Calculated properties

formula, functional, remark, reaction energy at infinite separation of the adsorbed species [eV]
MoH(CO)3(a) → Mo(CO)3(a) + H(a) on the Mo(110) facet, rev-vdW-DF2, this method puts whole depositions too far uphill, -0.50
the reaction CHC* → C2* + H* on Ru(10-11), rev-vdW-DF2, not checked against measurements, 0.40